1. Ti₁₂CoAl₃ (space group P4/mmm): r²SCAN logarithmic volume derivative of the magnetic moment 6.39, K 115 GPa
2. Al2(SO4)(OH)3Cl·6H2O (space group C2/c): r2SCAN+rVV10 energy offset between the first and second valence bands 0.00 eV
3. LaSnTe (space group I4/mmm): r2SCAN+rVV10 La 5d partial density of states at the Fermi level per eV per La atom 0.61, La 4f partial density of states at the Fermi level per eV per La atom 0.083, Sn 5s partial density of states at the Fermi level per eV per Sn atom 0.039, Sn 5p partial density of states at the Fermi level per eV per Sn atom 0.80, Te 5s partial density of states at the Fermi level per eV per Te atom 0.003, Te 5p partial density of states at the Fermi level per eV per Te atom 0.22
4. KCr3S3 (space group P63/m): r²SCAN formation enthalpy -0.98 eV atom⁻¹
5. Na2MnVSe4 (space group P2/m): r²SCAN average volume per atom 21.2 Å3/atom
6. Ni7AlGe2 (space group I4/mmm): r²SCAN real part of the dielectric constant at a wavelength of 633 nm -9.3, Im(ε) at 633 nm 17
7. MnGaAl₃ (space group Imma): r²SCAN Al 3p orbital occupancy per atom 2.1, DOS-weighted average of E − EF over occupied Al 3p states -4.17 eV
8. K₃MgCd₂Cl₉ (space group P-3m1): r2SCAN+rVV10 energy above the hull (EAH) 54 meV/atom, E_coh per atom 3.19 eV atom⁻¹, density 2.89 g/cm3